Calculated properties

Q: What does DFT-r2SCAN give for Sr4NiPd3In4 (Pm)?
A: The Pd–neighbour distance averaged over the 9 closest atoms is 3.068 Å and the Ni–neighbour distance averaged over the 9 closest atoms is 3.031 Å.

Task: estimate the DFT-r2SCAN result for Ni5PdSnSr2 (Cm).
Answer: Pd–neighbour distance averaged over the 9 closest atoms 2.761 Å and Ni–neighbour distance averaged over the 9 closest atoms 2.735 Å